Relaxed structures from a DFT study of Ru(chd) adsorbed on Ru(10-15) precovered with 11.8 O per nm²

They can include metastable forms and reference structures, such as a clean host or a free molecule. Learned potentials proposed many of the starting structures, and made any amorphous part.

A slab (C6H8O16Ru81), relaxed in rev-vdW-DF2 with the first 40 atoms held:
111
Lattice="12.5651 0 0 -1.1695 10.7792 0 0 0 25" pbc="T T F"
Ru 6.883 0.747 6
Ru 6.591 3.442 6
Ru 6.299 6.136 6
Ru 6.006 8.831 6
Ru 0.308 0.034 6.134
Ru 0.016 2.728 6.134
Ru -0.276 5.423 6.134
Ru -0.569 8.118 6.134
Ru 4.544 1.856 6.803
Ru 4.252 4.551 6.803
Ru 3.96 7.246 6.803
Ru 3.667 9.941 6.803
Ru 10.535 1.143 6.937
Ru 10.242 3.838 6.937
Ru 9.95 6.533 6.937
Ru 9.657 9.227 6.937
Ru 2.498 0.271 7.607
Ru 2.205 2.966 7.607
Ru 1.913 5.661 7.607
Ru 1.621 8.355 7.607
Ru 8.196 2.252 7.741
Ru 7.903 4.947 7.741
Ru 7.611 7.642 7.741
Ru 7.318 10.337 7.741
Ru 0.159 1.381 8.411
Ru -0.134 4.075 8.411
Ru -0.426 6.77 8.411
Ru -0.718 9.465 8.411
Ru 6.149 0.667 8.544
Ru 5.857 3.362 8.544
Ru 5.564 6.057 8.544
Ru 5.272 8.752 8.544
Ru 10.385 2.49 9.214
Ru 10.092 5.185 9.214
Ru 9.8 7.88 9.214
Ru 9.508 10.574 9.214
Ru 3.81 1.777 9.348
Ru 3.518 4.471 9.348
Ru 3.225 7.166 9.348
Ru 2.933 9.861 9.348
Ru 8.349 0.913 9.977
Ru 8.073 3.601 10
Ru 7.777 6.287 9.986
Ru 7.489 8.993 9.994
Ru 1.745 0.203 10.115
Ru 1.463 2.866 10.125
Ru 1.156 5.588 10.092
Ru 0.861 8.263 10.103
Ru 5.988 2.011 10.818
Ru 5.699 4.696 10.822
Ru 5.368 7.386 10.809
Ru 5.072 10.11 10.81
Ru 11.975 1.303 10.899
Ru 11.669 3.984 10.915
Ru 11.395 6.692 10.919
Ru 11.122 9.397 10.945
Ru 3.98 0.444 11.647
Ru 3.557 3.111 11.563
Ru 3.086 8.502 11.637
Ru 3.423 5.81 11.656
Ru 9.687 2.43 11.801
Ru 9.377 5.103 11.802
Ru 9.114 7.819 11.803
Ru 8.837 10.483 11.804
Ru 1.249 4.219 12.305
Ru 0.963 6.931 12.397
Ru 0.702 9.56 12.386
Ru 1.489 1.599 12.455
Ru 6.689 8.909 12.46
Ru 7.541 0.788 12.581
Ru 7.193 3.5 12.623
Ru 6.935 6.237 12.565
O 9.424 1.02 13.195
Ru 11.917 2.78 13.216
O 9.04 3.714 13.211
O 8.785 6.417 13.189
O 8.449 9.095 13.233
Ru 11.066 10.631 13.247
O 2.821 0.34 13.276
Ru 11.628 5.362 13.281
Ru 4.812 7.322 13.349
Ru 11.348 8.039 13.306
O 1.993 8.36 13.331
Ru 4.507 10.071 13.326
O 2.26 5.596 13.35
Ru 5.428 1.844 13.454
Ru 5.139 4.796 13.503
O 3.874 3.195 13.581
O 0.485 1.425 14.216
O 6.661 0.701 14.424
O 6.129 6.203 14.438
O 6.313 3.401 14.457
O 4.556 8.695 14.644
O 11.694 3.944 14.665
O 11.354 6.679 14.652
O 11.025 9.421 14.669
Ru 3.042 4.668 14.946
H 1.95 6.971 16.174
H 0.871 3.037 16.422
H 3.273 2.319 16.503
C 2.236 5.954 16.46
C 2.972 3.363 16.646
H 0.208 5.249 16.591
C 3.615 5.704 16.713
H 4.376 6.485 16.655
C 4.002 4.325 16.833
H 5.058 4.048 16.86
C 1.546 3.594 17.095
C 1.166 5.096 17.108
H 1.412 3.139 18.093
H 1.023 5.455 18.143

A slab (C6H8O16Ru81), relaxed in rev-vdW-DF2 with the first 40 atoms held:
111
Lattice="12.5651 0 0 -1.1695 10.7792 0 0 0 25" pbc="T T F"
Ru 6.883 0.747 6
Ru 6.591 3.442 6
Ru 6.299 6.136 6
Ru 6.006 8.831 6
Ru 0.308 0.034 6.134
Ru 0.016 2.728 6.134
Ru -0.276 5.423 6.134
Ru -0.569 8.118 6.134
Ru 4.544 1.856 6.803
Ru 4.252 4.551 6.803
Ru 3.96 7.246 6.803
Ru 3.667 9.941 6.803
Ru 10.535 1.143 6.937
Ru 10.242 3.838 6.937
Ru 9.95 6.533 6.937
Ru 9.657 9.227 6.937
Ru 2.498 0.271 7.607
Ru 2.205 2.966 7.607
Ru 1.913 5.661 7.607
Ru 1.621 8.355 7.607
Ru 8.196 2.252 7.741
Ru 7.903 4.947 7.741
Ru 7.611 7.642 7.741
Ru 7.318 10.337 7.741
Ru 0.159 1.381 8.411
Ru -0.134 4.075 8.411
Ru -0.426 6.77 8.411
Ru -0.718 9.465 8.411
Ru 6.149 0.667 8.544
Ru 5.857 3.362 8.544
Ru 5.564 6.057 8.544
Ru 5.272 8.752 8.544
Ru 10.385 2.49 9.214
Ru 10.092 5.185 9.214
Ru 9.8 7.88 9.214
Ru 9.508 10.574 9.214
Ru 3.81 1.777 9.348
Ru 3.518 4.471 9.348
Ru 3.225 7.166 9.348
Ru 2.933 9.861 9.348
Ru 8.364 0.893 9.992
Ru 8.063 3.58 9.981
Ru 7.782 6.279 9.988
Ru 7.474 8.996 9.981
Ru 1.756 0.193 10.113
Ru 1.441 2.91 10.098
Ru 0.875 8.257 10.098
Ru 1.156 5.585 10.164
Ru 5.984 2.015 10.817
Ru 5.67 4.698 10.806
Ru 5.374 7.403 10.806
Ru 5.114 10.091 10.826
Ru 11.98 1.296 10.935
Ru 11.691 4.019 10.937
Ru 11.385 6.672 10.921
Ru 11.101 9.418 10.935
Ru 3.89 0.425 11.518
Ru 3.364 5.822 11.636
Ru 3.102 8.519 11.647
Ru 3.677 3.127 11.652
Ru 9.09 7.739 11.7
Ru 9.672 2.345 11.81
Ru 9.375 5.134 11.782
Ru 8.779 10.461 11.839
Ru 1.571 1.467 12.395
Ru 7.056 6.218 12.432
Ru 0.692 9.74 12.404
Ru 1.27 4.217 12.47
Ru 0.949 6.998 12.517
Ru 7.486 0.801 12.638
Ru 7.227 3.546 12.55
Ru 6.652 8.818 12.569
O 9.327 0.949 13.238
Ru 11.895 2.587 13.212
O 9.102 3.708 13.157
Ru 11.513 5.489 13.242
Ru 11.271 8.115 13.246
Ru 12.259 0 13.29
O 2.58 2.934 13.313
Ru 5.105 4.612 13.323
O 2.314 5.73 13.307
Ru 4.795 7.341 13.327
O 1.997 8.518 13.303
O 8.491 8.782 13.307
O 4.315 0.45 13.466
Ru 5.403 2.084 13.46
Ru 4.57 9.874 13.471
O 1.611 0.205 13.967
Ru 9.103 6.788 14.092
O 0.089 4.144 14.157
O -0.087 6.917 14.274
O 6.616 0.709 14.446
O 6.375 3.456 14.421
O 5.814 8.735 14.429
O 11.619 1.41 14.601
O 4.846 5.969 14.633
O 10.863 9.346 14.605
H 10.176 4.252 15.259
H 7.731 4.615 15.366
C 9.839 5.237 15.596
C 8.424 5.416 15.62
C 7.963 6.737 15.912
H 6.902 6.985 15.857
C 8.996 7.705 16.097
H 8.713 8.76 16.052
H 11.758 5.872 16.356
H 11.049 8.078 16.535
C 10.697 5.923 16.634
C 10.259 7.381 16.849
H 10.592 5.332 17.563
H 10.078 7.589 17.921

A slab (C6H8O16Ru81), relaxed in rev-vdW-DF2 with the first 40 atoms held:
111
Lattice="12.5651 0 0 -1.1695 10.7792 0 0 0 25" pbc="T T F"
Ru 6.883 0.747 6
Ru 6.591 3.442 6
Ru 6.299 6.136 6
Ru 6.006 8.831 6
Ru 0.308 0.034 6.134
Ru 0.016 2.728 6.134
Ru -0.276 5.423 6.134
Ru -0.569 8.118 6.134
Ru 4.544 1.856 6.803
Ru 4.252 4.551 6.803
Ru 3.96 7.246 6.803
Ru 3.667 9.941 6.803
Ru 10.535 1.143 6.937
Ru 10.242 3.838 6.937
Ru 9.95 6.533 6.937
Ru 9.657 9.227 6.937
Ru 2.498 0.271 7.607
Ru 2.205 2.966 7.607
Ru 1.913 5.661 7.607
Ru 1.621 8.355 7.607
Ru 8.196 2.252 7.741
Ru 7.903 4.947 7.741
Ru 7.611 7.642 7.741
Ru 7.318 10.337 7.741
Ru 0.159 1.381 8.411
Ru -0.134 4.075 8.411
Ru -0.426 6.77 8.411
Ru -0.718 9.465 8.411
Ru 6.149 0.667 8.544
Ru 5.857 3.362 8.544
Ru 5.564 6.057 8.544
Ru 5.272 8.752 8.544
Ru 10.385 2.49 9.214
Ru 10.092 5.185 9.214
Ru 9.8 7.88 9.214
Ru 9.508 10.574 9.214
Ru 3.81 1.777 9.348
Ru 3.518 4.471 9.348
Ru 3.225 7.166 9.348
Ru 2.933 9.861 9.348
Ru 8.368 0.917 9.997
Ru 8.068 3.599 9.998
Ru 7.782 6.29 9.992
Ru 7.489 8.986 9.986
Ru 1.744 0.189 10.109
Ru 1.454 2.889 10.125
Ru 1.151 5.57 10.105
Ru 0.864 8.274 10.106
Ru 5.987 2.008 10.815
Ru 5.696 4.71 10.82
Ru 5.368 7.385 10.806
Ru 5.074 10.107 10.802
Ru 11.975 1.315 10.92
Ru 11.686 3.978 10.935
Ru 11.411 6.687 10.946
Ru 11.105 9.387 10.918
Ru 3.585 3.124 11.537
Ru 3.978 0.435 11.642
Ru 3.086 8.512 11.637
Ru 3.4 5.813 11.661
Ru 9.665 2.428 11.809
Ru 9.377 5.08 11.823
Ru 9.1 7.845 11.816
Ru 8.808 10.442 11.782
Ru 1.548 1.613 12.36
Ru 1.249 4.163 12.36
Ru 0.984 6.944 12.381
Ru 6.711 8.915 12.418
Ru 0.682 9.552 12.386
Ru 7.509 0.777 12.566
Ru 7.194 3.504 12.641
Ru 6.92 6.242 12.561
Ru 12.25 0.013 13.167
O 9.039 3.692 13.235
O 8.772 6.421 13.176
O 2.776 0.378 13.276
O 9.391 0.955 13.254
Ru 11.967 2.63 13.276
Ru 11.643 5.396 13.272
O 2.216 5.599 13.302
Ru 4.805 7.316 13.332
Ru 11.337 7.943 13.265
O 2 8.374 13.344
Ru 4.492 10.059 13.32
Ru 5.402 1.829 13.446
O 8.409 9.149 13.441
O 3.946 3.17 13.51
Ru 5.104 4.788 13.475
O 6.637 0.699 14.414
O 6.084 6.166 14.43
O 6.299 3.404 14.454
O 11.542 3.949 14.56
O 4.565 8.69 14.636
O 10.95 9.428 14.583
O 11.861 1.205 14.748
O 11.257 6.689 14.672
Ru 9.21 10.54 14.849
H 8.484 1.688 15.657
H 6.546 10.066 15.778
C 9.112 0.969 16.192
C 7.51 10.385 16.175
H 8.363 8.365 16.439
C 8.513 9.441 16.556
H 10.465 2.454 16.896
H 10.633 9.357 16.933
C 9.769 10.026 16.908
C 9.99 1.537 17.274
H 12.062 0.93 17.563
C 11.054 0.516 17.706
H 9.346 1.844 18.118
H 10.97 0.261 18.779

A slab (C6H8O16Ru81), relaxed in rev-vdW-DF2 with the first 40 atoms held:
111
Lattice="12.5651 0 0 -1.1695 10.7792 0 0 0 25" pbc="T T F"
Ru 6.883 0.747 6
Ru 6.591 3.442 6
Ru 6.299 6.136 6
Ru 6.006 8.831 6
Ru 0.308 0.034 6.134
Ru 0.016 2.728 6.134
Ru -0.276 5.423 6.134
Ru -0.569 8.118 6.134
Ru 4.544 1.856 6.803
Ru 4.252 4.551 6.803
Ru 3.96 7.246 6.803
Ru 3.667 9.941 6.803
Ru 10.535 1.143 6.937
Ru 10.242 3.838 6.937
Ru 9.95 6.533 6.937
Ru 9.657 9.227 6.937
Ru 2.498 0.271 7.607
Ru 2.205 2.966 7.607
Ru 1.913 5.661 7.607
Ru 1.621 8.355 7.607
Ru 8.196 2.252 7.741
Ru 7.903 4.947 7.741
Ru 7.611 7.642 7.741
Ru 7.318 10.337 7.741
Ru 0.159 1.381 8.411
Ru -0.134 4.075 8.411
Ru -0.426 6.77 8.411
Ru -0.718 9.465 8.411
Ru 6.149 0.667 8.544
Ru 5.857 3.362 8.544
Ru 5.564 6.057 8.544
Ru 5.272 8.752 8.544
Ru 10.385 2.49 9.214
Ru 10.092 5.185 9.214
Ru 9.8 7.88 9.214
Ru 9.508 10.574 9.214
Ru 3.81 1.777 9.348
Ru 3.518 4.471 9.348
Ru 3.225 7.166 9.348
Ru 2.933 9.861 9.348
Ru 8.357 0.911 9.98
Ru 8.075 3.602 9.99
Ru 7.776 6.289 9.993
Ru 7.484 8.991 10.001
Ru 1.75 0.161 10.075
Ru 1.462 2.915 10.11
Ru 1.155 5.577 10.105
Ru 0.853 8.276 10.11
Ru 6 2.006 10.8
Ru 5.691 4.704 10.797
Ru 5.365 7.391 10.813
Ru 5.075 10.105 10.816
Ru 11.95 1.314 10.911
Ru 11.688 3.991 10.923
Ru 11.408 6.687 10.936
Ru 11.103 9.384 10.932
Ru 3.385 5.816 11.621
Ru 3.08 8.523 11.617
Ru 3.974 0.44 11.654
Ru 3.619 3.114 11.655
Ru 9.674 2.419 11.797
Ru 9.381 5.1 11.814
Ru 9.104 7.806 11.813
Ru 8.829 10.484 11.8
Ru 1.526 1.556 12.246
Ru 1.262 4.139 12.405
Ru 0.964 6.966 12.387
Ru 0.682 9.607 12.405
Ru 6.684 8.9 12.478
Ru 7.531 0.792 12.587
Ru 7.233 3.508 12.592
Ru 6.892 6.213 12.579
O 9.417 1.011 13.205
O 9.06 3.701 13.208
O 8.744 6.404 13.195
O 8.454 9.092 13.234
Ru 11.992 2.65 13.264
Ru 5.107 4.658 13.348
Ru 11.62 5.402 13.259
O 2.212 5.644 13.268
Ru 4.79 7.311 13.333
Ru 11.349 8.022 13.307
O 1.994 8.416 13.324
Ru 4.507 10.065 13.335
Ru 11.099 10.724 13.268
O 2.747 0.456 13.396
Ru 5.422 1.921 13.363
O 3.687 3.037 13.776
O 6.597 0.725 14.424
O 6.297 3.415 14.41
O 5.969 6.098 14.432
O 11.426 3.937 14.544
Ru 1.915 2.28 14.645
O 4.586 8.687 14.644
O 11.084 9.403 14.632
O 0.051 1.353 14.687
O 11.27 6.663 14.659
H 1.198 4.903 15.549
H 3.703 5.009 15.601
C 1.804 4.082 15.941
H 4.979 3.168 16.227
H 3.821 0.978 16.323
C 3.244 1.905 16.409
C 3.197 4.423 16.387
C 1.099 2.983 16.502
H 0.011 2.972 16.563
C 1.868 1.796 16.738
C 4.009 3.164 16.74
H 1.375 0.853 16.98
H 3.117 5.114 17.246
H 4.239 3.132 17.82

A slab (C6H8O16Ru81), relaxed in rev-vdW-DF2 with the first 40 atoms held:
111
Lattice="12.5651 0 0 -1.1695 10.7792 0 0 0 25" pbc="T T F"
Ru 6.883 0.747 6
Ru 6.591 3.442 6
Ru 6.299 6.136 6
Ru 6.006 8.831 6
Ru 0.308 0.034 6.134
Ru 0.016 2.728 6.134
Ru -0.276 5.423 6.134
Ru -0.569 8.118 6.134
Ru 4.544 1.856 6.803
Ru 4.252 4.551 6.803
Ru 3.96 7.246 6.803
Ru 3.667 9.941 6.803
Ru 10.535 1.143 6.937
Ru 10.242 3.838 6.937
Ru 9.95 6.533 6.937
Ru 9.657 9.227 6.937
Ru 2.498 0.271 7.607
Ru 2.205 2.966 7.607
Ru 1.913 5.661 7.607
Ru 1.621 8.355 7.607
Ru 8.196 2.252 7.741
Ru 7.903 4.947 7.741
Ru 7.611 7.642 7.741
Ru 7.318 10.337 7.741
Ru 0.159 1.381 8.411
Ru -0.134 4.075 8.411
Ru -0.426 6.77 8.411
Ru -0.718 9.465 8.411
Ru 6.149 0.667 8.544
Ru 5.857 3.362 8.544
Ru 5.564 6.057 8.544
Ru 5.272 8.752 8.544
Ru 10.385 2.49 9.214
Ru 10.092 5.185 9.214
Ru 9.8 7.88 9.214
Ru 9.508 10.574 9.214
Ru 3.81 1.777 9.348
Ru 3.518 4.471 9.348
Ru 3.225 7.166 9.348
Ru 2.933 9.861 9.348
Ru 8.336 0.912 9.995
Ru 8.077 3.606 9.988
Ru 7.778 6.291 9.98
Ru 7.483 8.984 10.006
Ru 1.748 0.213 10.117
Ru 1.48 2.869 10.128
Ru 1.187 5.599 10.116
Ru 0.868 8.269 10.094
Ru 5.969 2.007 10.822
Ru 5.697 4.706 10.808
Ru 5.386 7.407 10.814
Ru 5.039 10.097 10.842
Ru 11.992 1.306 10.904
Ru 11.677 3.998 10.911
Ru 11.389 6.684 10.918
Ru 11.126 9.387 10.958
Ru 3.965 0.434 11.633
Ru 3.62 3.154 11.635
Ru 3.379 5.788 11.631
Ru 3.087 8.508 11.649
Ru 9.71 2.426 11.801
Ru 9.39 5.112 11.841
Ru 9.112 7.802 11.803
Ru 8.84 10.493 11.797
Ru 1.299 4.293 12.339
Ru 1.538 1.575 12.438
Ru 0.963 6.872 12.412
Ru 0.698 9.563 12.352
Ru 7.589 0.834 12.547
Ru 6.941 6.253 12.549
Ru 6.675 8.909 12.538
Ru 7.232 3.475 12.555
O 9.471 1.046 13.209
Ru 11.93 2.749 13.184
O 9.057 3.694 13.211
Ru 11.632 5.309 13.248
O 8.766 6.423 13.212
O 8.519 9.08 13.203
Ru 11.072 10.62 13.241
O 2.832 0.281 13.272
Ru 5.288 2.064 13.326
Ru 4.731 7.207 13.33
Ru 11.317 8.079 13.299
O 1.948 8.349 13.305
Ru 5.204 4.661 13.395
Ru 4.4 10.037 13.486
O 1.157 5.524 13.967
O 6.265 10.235 13.985
O 0.493 1.412 14.181
O 6.342 3.386 14.424
Ru 2.952 4.596 14.369
O 6.069 6.15 14.411
O 11.075 6.671 14.528
O 5.099 0.73 14.645
O 11.41 3.852 14.591
O 4.262 8.492 14.635
O 11.018 9.433 14.686
H 1.637 2.421 15.683
C 2.068 3.376 15.998
H 4.122 2.552 16.055
C 3.483 3.434 16.145
H 3.495 6.822 16.062
C 3.094 5.812 16.191
H 0.168 4.301 16.344
C 4.036 4.739 16.274
H 5.114 4.902 16.304
H 1.059 6.442 16.401
C 1.172 4.296 16.79
C 1.747 5.721 16.868
H 1.058 3.854 17.797
H 1.874 6.052 17.914

A slab (C6H8O16Ru81), relaxed in rev-vdW-DF2 with the first 40 atoms held:
111
Lattice="12.5651 0 0 -1.1695 10.7792 0 0 0 25" pbc="T T F"
Ru 6.883 0.747 6
Ru 6.591 3.442 6
Ru 6.299 6.136 6
Ru 6.006 8.831 6
Ru 0.308 0.034 6.134
Ru 0.016 2.728 6.134
Ru -0.276 5.423 6.134
Ru -0.569 8.118 6.134
Ru 4.544 1.856 6.803
Ru 4.252 4.551 6.803
Ru 3.96 7.246 6.803
Ru 3.667 9.941 6.803
Ru 10.535 1.143 6.937
Ru 10.242 3.838 6.937
Ru 9.95 6.533 6.937
Ru 9.657 9.227 6.937
Ru 2.498 0.271 7.607
Ru 2.205 2.966 7.607
Ru 1.913 5.661 7.607
Ru 1.621 8.355 7.607
Ru 8.196 2.252 7.741
Ru 7.903 4.947 7.741
Ru 7.611 7.642 7.741
Ru 7.318 10.337 7.741
Ru 0.159 1.381 8.411
Ru -0.134 4.075 8.411
Ru -0.426 6.77 8.411
Ru -0.718 9.465 8.411
Ru 6.149 0.667 8.544
Ru 5.857 3.362 8.544
Ru 5.564 6.057 8.544
Ru 5.272 8.752 8.544
Ru 10.385 2.49 9.214
Ru 10.092 5.185 9.214
Ru 9.8 7.88 9.214
Ru 9.508 10.574 9.214
Ru 3.81 1.777 9.348
Ru 3.518 4.471 9.348
Ru 3.225 7.166 9.348
Ru 2.933 9.861 9.348
Ru 8.355 0.914 10.02
Ru 8.025 3.603 9.993
Ru 7.747 6.316 9.996
Ru 7.498 9.012 10.037
Ru 1.768 0.221 10.13
Ru 1.469 2.872 10.142
Ru 1.178 5.578 10.126
Ru 0.884 8.263 10.096
Ru 5.974 2.022 10.833
Ru 5.69 4.714 10.844
Ru 5.387 7.417 10.829
Ru 5.103 10.096 10.826
Ru 11.989 1.304 10.912
Ru 11.691 3.958 10.946
Ru 11.388 6.679 10.919
Ru 11.137 9.32 10.919
Ru 9.336 5.11 11.639
Ru 4.035 0.427 11.69
Ru 9.583 2.492 11.716
Ru 3.713 3.104 11.703
Ru 3.405 5.829 11.683
Ru 9.078 7.855 11.723
Ru 3.156 8.5 11.7
Ru 8.762 10.532 11.786
Ru 1.285 4.193 12.413
Ru 0.934 6.915 12.375
Ru 0.723 9.544 12.352
Ru 7.651 0.863 12.524
Ru 1.546 1.486 12.516
Ru 6.789 8.965 12.535
Ru 7.36 3.667 12.582
Ru 7.082 6.216 12.577
Ru 11.411 5.383 13.145
Ru 11.02 10.604 13.052
Ru 11.257 8.032 13.215
O 2.856 0.216 13.293
O 2.561 2.968 13.322
O 2.184 5.717 13.306
O 1.935 8.34 13.326
Ru 11.643 2.287 13.411
Ru 5.019 4.656 13.403
Ru 5.355 1.971 13.504
O 10.004 3.193 13.546
Ru 4.735 7.342 13.495
Ru 4.474 10.046 13.524
O 10.481 0.504 13.676
O 7.267 2.219 13.936
Ru 9.312 6.366 13.882
O -0.037 4.021 13.967
O 6.63 7.582 13.963
O 6.407 10.28 13.972
O 7.724 5.064 14.088
O 0.5 1.216 14.266
O 4.796 3.322 14.745
O 4.493 5.91 14.742
O 4.992 0.595 14.754
O 4.094 8.63 14.751
H 8.419 8.09 15.046
H 0.334 7.346 15.307
C -0.748 7.511 15.301
C 11.295 8.829 15.376
H -0.53 9.631 15.459
C 10.956 6.374 15.622
H 11.436 5.413 15.834
H 9.526 10.012 15.797
C 9.6 6.544 15.996
C 8.991 7.924 15.999
C 9.999 9.071 16.113
H 9.089 5.731 16.518
H 8.202 7.985 16.764
H 10.278 9.201 17.178

A slab (O16Ru80), relaxed in rev-vdW-DF2 with the first 40 atoms held:
96
Lattice="12.5651 0 0 -1.1695 10.7792 0 0 0 25" pbc="T T F"
Ru 6.883 0.747 6
Ru 6.591 3.442 6
Ru 6.299 6.136 6
Ru 6.006 8.831 6
Ru 0.308 0.034 6.134
Ru 0.016 2.728 6.134
Ru -0.276 5.423 6.134
Ru -0.569 8.118 6.134
Ru 4.544 1.856 6.803
Ru 4.252 4.551 6.803
Ru 3.96 7.246 6.803
Ru 3.667 9.941 6.803
Ru 10.535 1.143 6.937
Ru 10.242 3.838 6.937
Ru 9.95 6.533 6.937
Ru 9.657 9.227 6.937
Ru 2.498 0.271 7.607
Ru 2.205 2.966 7.607
Ru 1.913 5.661 7.607
Ru 1.621 8.355 7.607
Ru 8.196 2.252 7.741
Ru 7.903 4.947 7.741
Ru 7.611 7.642 7.741
Ru 7.318 10.337 7.741
Ru 0.159 1.381 8.411
Ru -0.134 4.075 8.411
Ru -0.426 6.77 8.411
Ru -0.718 9.465 8.411
Ru 6.149 0.667 8.544
Ru 5.857 3.362 8.544
Ru 5.564 6.057 8.544
Ru 5.272 8.752 8.544
Ru 10.385 2.49 9.214
Ru 10.092 5.185 9.214
Ru 9.8 7.88 9.214
Ru 9.508 10.574 9.214
Ru 3.81 1.777 9.348
Ru 3.518 4.471 9.348
Ru 3.225 7.166 9.348
Ru 2.933 9.861 9.348
Ru 8.359 0.913 9.983
Ru 8.057 3.59 9.974
Ru 7.796 6.297 10
Ru 7.475 8.995 9.977
Ru 1.752 0.187 10.117
Ru 1.443 2.903 10.099
Ru 0.873 8.255 10.096
Ru 1.164 5.577 10.168
Ru 5.99 2.031 10.823
Ru 5.676 4.693 10.812
Ru 5.375 7.41 10.809
Ru 5.113 10.088 10.821
Ru 11.971 1.293 10.946
Ru 11.7 3.99 10.916
Ru 11.373 6.68 10.922
Ru 11.105 9.398 10.929
Ru 3.885 0.424 11.524
Ru 3.371 5.822 11.636
Ru 3.101 8.52 11.647
Ru 3.686 3.124 11.652
Ru 9.389 5.156 11.74
Ru 9.104 7.755 11.744
Ru 9.667 2.386 11.825
Ru 8.764 10.505 11.82
Ru 1.562 1.442 12.41
Ru 7.037 6.216 12.415
Ru 0.669 9.71 12.409
Ru 1.286 4.195 12.482
Ru 0.962 6.971 12.496
Ru 7.488 0.816 12.629
Ru 7.255 3.581 12.576
Ru 6.656 8.84 12.555
O 9.314 0.996 13.243
Ru 11.886 2.581 13.243
O 9.137 3.811 13.187
Ru 11.557 5.39 13.188
O 8.502 9.015 13.164
O 2.588 2.91 13.303
Ru 5.114 4.614 13.32
O 2.335 5.715 13.314
Ru 4.806 7.369 13.319
Ru 11.258 8.088 13.25
O 1.986 8.497 13.298
Ru 11.07 10.742 13.278
O 4.322 0.474 13.467
Ru 5.424 2.103 13.469
Ru 4.576 9.892 13.469
O 1.583 0.172 13.977
O 0.131 4.097 14.182
O -0.144 6.847 14.225
O 6.63 0.721 14.439
O 6.404 3.479 14.42
O 5.823 8.753 14.418
O 11.588 1.364 14.577
O 4.953 5.989 14.612
O 10.748 9.245 14.578
